Computed values

wurtzite gallium mononitride, P_N–Fe_Ga pair, q = +1, C3v | r²SCAN | bond length P-Fe (at the defect): 2.160 Å | net spin moment: 4 μB